Simulation summary

formula & symmetry & theory & ΔHf [eV per atom] \\
\hline
F1 I1 Sn1 & P4/nmm & r2SCAN+rVV10 & -1.44 \\